First-principles data

When Th at the Σ3 (112)[1-10] symmetric tilt grain boundary in fcc Ir (one solute atom per 0.72 nm²) is calculated with DFT (PBEsol) (remark: only its sign in r2SCAN was checked against measurements), the Rice-Wang embrittlement energy per solute atom, signed negative for embrittlers and positive for cohesion enhancers, solute not redistributed after cleavage is -2.15 eV.

We ran r²SCAN+rVV10 on In,Ta:Hf0.5Zr0.5O2, orthorhombic Pbcn, 3.12% In + 3.12% Ta on cation sites (stress-free, one quasi-random Hf15Zr15InTaO64 cell) and found that its effective number of nearest neighbors of In is 5.9, its mean bond distance of In to its bonded neighbours is 2.152 angstrom, its effective number of nearest neighbors of Hf is 5.8, its mean bond distance of Hf to its bonded neighbours is 2.080 angstrom, its effective number of nearest neighbors of Zr is 5.8 and its mean bond distance of Zr to its bonded neighbours is 2.096 angstrom.